Formula, Symmetry, Case, Theory, Remark, Electron work function [eV]
intermetallic Fe5Ni, -, "(010)-oriented film, film thickness ~15 Å, {110}-oriented with respect to the parent cubic axes, Cr in place of the outermost Fe", HSE06, doubtful: the result may owe much to the strain of another method's geometry, 4.08
strontium gold zinc silicide (SrAuZnSi2), I-4m2, "(100) facet, d_slab = 8.5 Å", PBEsol, -, 3.70
Hf3Zr2S4Se6, -, "Sb substituting for Hf (next to 6 Se) in a sheet, site fraction 1/6", HSE06, doubtful, 6.09
hafnium nickel germanide (Hf2NiGe2), C2/m, "(001) facet, d_slab = 8.5 Å", HSE06, -, 3.88
intermetallic MgYHgTl(110) surface, F-43m, d_slab = 15.3 Å, LDA, -, 4.09
intermetallic SrCa3Cu4(11-20) surface, P3m1, d_slab = 8.3 Å, PBEsol, -, 3.07
rubidium potassium phosphide (RbK5P2), P3m1, "(11-20) facet, d_slab = 8.5 Å", vdW-DF-cx, doubtful, 1.14
monoclinic wolframite-type CuWO4(001) surface, -, d_slab = 10.0 Å, AM05, not the ground state; doubtful, 7.15
titanium aluminum tin carbide (Ti4AlSnC2), P-6m2, "(11-20) facet, d_slab = 6.2 Å", PBEsol, -, 3.53
YZrP2, R-3m, "(10-10) surface, 5.5 Å film", r2SCAN+D3(BJ), -, 3.81
intermetallic CrIr2Zn(110) surface, P4/mmm, d_slab = 7.7 Å, HSE06, -, 5.05
iron aluminum silicide (FeAl6Si2), P-62m, "(10-10) facet, d_slab = 11.5 Å", LDA, -, 4.05
intermetallic ZrPtGa2(001) surface, Pnma, d_slab = 14.8 Å, HSE06, -, 4.07
BaIrCu, C2/m, "(100) surface, 10.6 Å film", rVV10, -, 2.84
Ti2Se3, P21/m, "(010) surface, 5.3 Å film", LDA, -, 5.06
intermetallic Ni3CuAl2(110) surface, P4/mmm, d_slab = 6.1 Å, r²SCAN, -, 4.96
barium palladium germanide (BaPd2Ge), R-3m, "(10-10) facet, d_slab = 12.6 Å", PBEsol, -, 3.42
Hf3Zn2In, -, "(101) film, about 12 Å thick ({301} on the underlying tetragonal axes)", AM05, -, 3.53
intermetallic Nb4W3Mo4(110) surface, C2/m, d_slab = 8.9 Å, HISS, -, 4.31
intermetallic W2IrRh(110) surface, P4/mmm, d_slab = 7.7 Å, PBEsol, -, 4.85
intermetallic ScNiAl(10-10) surface, P-62m, d_slab = 17.7 Å, LDA, -, 3.16
molybdenum ruthenium germanide (MoRuGe), -, "(11-20)-oriented film, around 8 Å in thickness, indices relative to the ordered structure's axes", HSE06, -, 4.56
lanthanum palladium phosphide (La2Pd6P), R-3m, "(0001) facet, d_slab = 5.7 Å", HISS, -, 4.45
intermetallic TiNb(110) surface, Pm-3m, d_slab = 4.6 Å, PBEsol, -, 4.49